First-principles data

Task: estimate the ωB97X-D3(BJ) result for gaseous Bi(OtBu)⁺ (doublet, cation of: (tert-butoxo)bismuth).
Answer: Bi–O distance 1.955 angstrom

Task: estimate the ωB97X-D3(BJ) result for gaseous Bi(OMe)⁺ (doublet, cation of: methoxobismuth).
Answer: Bi–O distance 1.958 angstrom